First-principles data

- hydroxylated monoclinic HfO2(-111), with 2.3 terminal OH and 2.3 bridging OH per nm², N atom (in C12H30HfN3; bonded to 2 C and Hf, and to Hf of the surface; one of 2 alike) of the adsorbed product of the step O-H* + Hf(NEt2)4 → O-Hf(NEt2)3* + HNEt2, coverage 0.76 per nm²: HSE06 ΔSCF on r2SCAN+rVV10 geometries (remark: not checked against measurements; the product may have lower forms) core-level N 1s binding-energy shift (relative to N bonded to 2 C and Hf in gaseous Hf(NEt2)4) 0.44 eV
- hydroxylated monoclinic ZrO2(-111), with 4.5 bridging OH per nm², N atom (in C6H17N2OZr; bonded to 2 C and Zr, and to Zr of the surface) of the adsorbed product of the step O-Zr(NEtMe)3* + H2O → O-Zr(NEtMe)2(OH)* + HNEtMe (earlier: Zr(NEtMe)4 binds at O-H and loses NEtMe as HNEtMe), coverage 0.75 per nm²: HSE06 ΔSCF on r2SCAN+rVV10 geometries (remark: not checked against measurements; the product may have lower forms) N 1s binding energy shift relative to N bonded to 2 C and Zr in gas-phase TEMAZ 0.14 eV
- pristine surface of amorphous InGaZnO4, N atom (in C2H6N; bonded to 2 C, and to Ga of the surface) of the adsorbed product of the step Ta(NMe2)5 → Ta(NMe2)4* + NMe2*, θ = 0.86 nm⁻²: HSE06 ΔSCF on r2SCAN+rVV10 geometries (remark: not checked against measurements; one small patch, and a learned potential made the glass; the product may have lower forms) core-level N 1s binding-energy shift (relative to N bonded to 2 C and Ta in gaseous Ta(NMe2)5, the mean over its unlike such atoms) 1.13 eV
- OH-terminated α-cristobalite SiO2(101) bearing 4.9 single Si–OH groups per square nanometer, N atom (in C6H20HfN3O3Sn; bonded to 2 C and Hf; one of 2 alike) of the adsorbed product of the step Sn-O-H* + Hf(NMe2)4 → Sn-O-Hf(NMe2)3* + HNMe2 (earlier: SnCl4 binds at O-H and loses Cl as HCl, then H2O replaces the grafted group's Cl with OH, releasing HCl (three times)), θ = 0.61 nm⁻²: HSE06 ΔSCF on r2SCAN+rVV10 geometries (remark: not checked against measurements; the product may have lower forms) N 1s XPS chemical shift vs. N bonded to 2 C and one Hf in gaseous tetrakis(dimethylamido)hafnium 0.33 eV
- Si(100)(2×1) with 0.5 ML OH and 0.5 ML H paired on each dimer, with OH confined to one side of the row, N atom (in C11H24N3Zr; bonded to H, 2 C and Zr) of reacted ZrCp(NMe2)3 (turned into C11H24N3Zr (with H from the slab, on O)), θ = 0.85 nm⁻²: HSE06 ΔSCF on r2SCAN+rVV10 geometries (remark: not checked against measurements; other products may be lower) N 1s binding energy shift with respect to N bound to 2 C and one Zr in gas-phase CpZr(NMe2)3 2.19 eV
- GaN(0001), with H on three in four of the top Ga atoms, surface N atom (bonded to 4 Ga; 0.8 Å below the surface's top heavy atom; N-Ga 1.88 to 1.99 Å; one of 9 alike): PBEsol ΔSCF on r2SCAN+rVV10 geometries (remark: its lab check passed, but had no case like this; the slab has an unscreened polarization field; the slab's own field lowers the top's lines by roughly 0.2 eV against the substrate's) N 1s chemical shift referenced to the substrate's own N 1s line -0.02 eV
- clean NiAl(110) slab, N atom (bonded to 2 H and C, and to Al of the surface) of intact adsorbed aniline, θ = 1.08 nm⁻²: RPBE ΔSCF on r2SCAN+rVV10 geometries (remark: not checked against measurements) core-level N 1s binding-energy shift (relative to N bonded to 2 H and C in gaseous aniline, after adding the adsorbate-free surface's work function) -0.09 eV
- pristine (0001) facet of α-phase Al2O3, N atom (bonded to 2 C and Zr) of intact adsorbed Zr(NMe2)4, θ = 0.73 nm⁻²: PBEsol ΔSCF on r2SCAN+rVV10 geometries (remark: not checked against measurements) N 1s core-level shift relative to N bonded to 2 C and Zr in gas-phase Zr(NMe2)4 -0.02 eV